{"compound": "H-passivated Si(100)-(2×1), each dimer atom bonded to one H", "system": "reaction Si-H* + MoO2Cl2 → Si-MoO2Cl* + HCl (ligand exchange on a hydrogen-ended surface), slab model with a 1.18 nm² lateral cell", "method": "rev-vdW-DF2//r²SCAN+rVV10", "remark": "not checked against measurements", "adsorption energy of the reactant before it reacts (negative values mean binding) [eV]": -0.38, "reaction energy after desorption of the gaseous product, relative to the separated reactants [eV]": 0.63, "energy of the adsorbed products relative to the separated reactants, before desorption [eV]": 0.44, "desorption energy E_des (gaseous product) [eV]": 0.19}